Simulation summary

* rhombohedral ZnAl₄As₄Se [R3m]: HSE06 hybrid DFT theoretical direct gap E_g^dir 2.48 eV